Simulation summary

Formula  Symmetry  Theory  Remark  ΔE_f [eV/atom]
monoclinic PtPd5  C2/m, #12  PET-MAD-S 1.6 (machine-learned potential)  -  -0.04
tetragonal Zr4SeS3  I4mm, #107  RPA@r2SCAN  -  -1.60
cubic Hf4Ag3AuCu16  P-43m, #215  GAM  doubtful: it includes the strain energy of another functional's geometry  -0.04
Pt2FeNi2Si2  C2/m  AM05  doubtful: it includes the strain energy of another functional's geometry  -0.50